Compound & System & Functional & Remark & ¹¹⁵In nuclear quadrupole coupling constant (C_Q) [MHz] & Quadrupole asymmetry parameter η \\
\hline
amorphous InGaZnO4 of low density (5.53 g/cm³) & In atom (bonded to 5 O; 3.96 Å from the defect) at an O vacancy (charge +2; the missing O was bonded to 1 Ga and 2 Zn; nearest metals Zn at 2.2 Å, Ga at 2.3 Å, Zn at 2.5 Å, Zn at 3.1 Å and Ga at 3.7 Å) & r²SCAN & such values missed their lab check, which had only other elements; a learned potential made the glass & -256 & 0.58 \\